Calculated properties

According to rSCAN, trigonal tellurium (P3$_1$21) (remark: doubtful: it relaxed to a cell whose proportions differ from the given one's by over 8%) has a lowest Γ-point phonon frequency excluding acoustic modes (imaginary reported as negative) of 83.23 cm^-1. According to LDA, potassium fluoride (Fm$\bar{3}$m) (+0.8% biaxial strain in the (001) plane) has a lowest Γ-point phonon frequency excluding acoustic modes (imaginary reported as negative) of 200.7 cm^-1.